formula, symmetry, case, theory, remark, substitution energy E_sub [eV]
BaGa4O7, Pmn21, "Ga-site Pb (site 2 of 2), site fraction 1/16", HSE06, -, 4.08
Zr2Pd9Cu, P4/mmm, "Zr-site Y, site fraction 1/4", r2SCAN+D3(BJ)-ATM, -, 0.11
CuBiO2, P-1, "Cu-site Zn (site 2 of 2), site fraction 1/6", PBEsol, doubtful: it relaxed to a cell whose proportions differ from the given one's by over 8%, 0.20
Zr6RuTe2, P31m, "P substituting for Te, 1 in 6", HSE06, -, -0.84
Cu2ZnGeTe4, I-42m, "Cu-site Co, site fraction 1/8", HSE06, doubtful: it includes the strain energy of another functional's geometry, 0.22
SrZnO2, P3121, "O-site P, site fraction 1/18", r2SCAN, -, 4.88
V6FeIr, Pm-3, "Fe-site Al, site fraction 1/4", HSE06, doubtful: it includes the strain energy of another functional's geometry, -1.44
Ag2Al2STe3, C2, "S-site As, site fraction 1/4", PBEsol, -, 1.83
ZnAl2Se4, I41/amd, "Se-site P, site fraction 1/32", AM05, doubtful: it includes the strain energy of another functional's geometry, 2.03
Cr23C6, Fm-3m, "Cr-site Ge (12-fold site), site fraction 1/23", PBEsol, -, -0.85
Fe5Co3B8, Cm, "Co-site Pd (site 1 of 2), site fraction 1/6", PBEsol, -, 1.31
Pt2AgSe4, I41/amd, "Pt-site Ir, site fraction 1/8", PBEsol, -, -0.21
AgP2F12, -, "P-site As in a sheet, site fraction 1/6", LDA, doubtful: it includes the strain energy of another functional's geometry, 3.66
TiRuRhAl, F-43m, "Al-site Si, site fraction 1/8", optB88-vdW, doubtful: it includes the strain energy of another functional's geometry, 0.71
MoCo2Ni, I-4m2, "V substituting for Mo, 1 in 9", PBEsol, -, -0.59
MoSi2-type Ti2Pd, I4/mmm, "Pd-site Mn, site fraction 1/9", r2SCAN+rVV10, doubtful, 1.42
Y4SiPTe2, P2/m, "Si-site As, site fraction 1/4", r2SCAN+SOC, doubtful: it includes the strain energy of another functional's geometry, -1.80
1T-PtSe2, P-3m1, "Pt-site In, site fraction 1/9", r2SCAN+rVV10, doubtful: it includes the strain energy of another functional's geometry, 0.18
Ti2Nb5Mo, I4/mmm, "Ta substituting for Nb (14-fold site), 1 in 20", SevenNet-l3i5 (machine-learned potential), -, 0.00
SrMo6Se8, R-3, "Te substituting for Se (3-fold site), 1 in 16", optB88-vdW, doubtful: it includes the strain energy of another functional's geometry, 1.04
reidite (ZrSiO4), -, "O-site As, site fraction 1/16", r2SCAN, -, 9.38
β-HgS, F-43m, "As substituting for Hg, 1 in 27", r2SCAN, -, 1.60
Y4PtIn3, P4/mmm, "Pt-site Au, site fraction 1/4", r2SCAN+SOC, doubtful: it includes the strain energy of another functional's geometry, 0.52
ZrRu3C, Pm-3m, "Zr-site Mo, site fraction 1/8", SCAN, doubtful: it includes the strain energy of another functional's geometry, 3.25
orthorhombic RuB2, -, "Ru-site Al, site fraction 1/8", PBEsol, -, 1.75
Y8GeAs4S3, R-3m, "As-site Sb (site 2 of 2), site fraction 1/8", LDA, doubtful: it includes the strain energy of another functional's geometry, 1.24
thortveitite-type Sc2Ge2O7, -, "Ge-site Si, site fraction 1/6", HSE06, -, -3.59
GeBi2Te4, R-3m, "Bi-site Si, site fraction 1/8", SevenNet-l3i5 (machine-learned potential), doubtful: it includes the strain energy of another functional's geometry, 1.04
MgPb2Se3, P-3m1, "Br substituting for Se (site 3 of 4), 1 in 18", SOGGA, doubtful: it includes the strain energy of another functional's geometry, -0.07
TiO2-II, -, "Ti-site Ir, site fraction 1/8", MACE-MPA-0 (machine-learned potential), -, 7.45
NaGeSbO5, C2/c, "O-site S (site 2 of 3), site fraction 1/20", optB88-vdW, doubtful: it includes the strain energy of another functional's geometry, 2.97
SrAu2ZnSn, I-4m2, "Zn-site Al, site fraction 1/5", SevenNet-0 (machine-learned potential), -, -0.03